Calculated properties

* TaMoRuPt in Ama2: HSEsol+SOC theoretical band gap Eg 0.00 eV
* barium digermanate in No. 15: HSE06 average Ba-site bond length (7 nearest neighbors) 2.645 Å